| crystal | space group | functional | elastic shear modulus [GPa] | Young's modulus [GPa] |
|---|---|---|---|---|
| LaPt$_{4}$Hg | F-43m | LDA | 72 | 192 |
| InNb$_{3}$O$_{6}$ | P-62m | r2SCAN+rVV10 | 40 | 102 |
| TiTaN | P2$_{1}$/m | r2SCAN | 139 | 351 |
| Cd$_{4}$SeS$_{3}$ | Pmn2$_{1}$ | r2SCAN+rVV10 | 15 | 42 |